Calculated properties

HfCl4 adsorbed on the hydroxylated monoclinic HfO2 (-111) surface (2.3 terminal OH/nm² and 2.3 bridging OH/nm²), associative (non-dissociative) adsorption at 0.76 nm⁻²; r2SCAN+rVV10 (remark: not checked against measurements; partly dissociated, with a bond stretched by over 18%; at best metastable, as a reacted form is lower in r2SCAN+rVV10; a bond of the surface opens); E_ads (negative for stable adsorption) -3.18 eV